Compound & Symmetry & System & Functional & Calculated band gap [eV] \\
\hline
Mg$_{6}$La$_{2}$Ge$_{3}$ & P-62m & - & DFT (PBEsol) & 0.00 \\
SrMgAl$_{3}$Si & P3m1 & - & vdW-DF2 & 0.00 \\
Sr$_{3}$PbTe$_{4}$ (110) surface & P4/mmm & 16.4 Å film & DFT (PBEsol) & 1.42 \\
AgInSn$_{2}$ & P4/mmm & - & MS-B86bl & 0.00 \\
ZnAl$_{3}$ (110) surface & P4/mmm & 6.0 Å film & HISS & 0.00 \\
AgCuIn$_{2}$S$_{4}$ (100) surface & I-42m & 5.6 Å film & HSE06 hybrid DFT & 2.50 \\
Hf8Sn & I4/mmm & - & WC & 0.00 \\
RbMgSb & P4/nmm & - & WC & 0.96 \\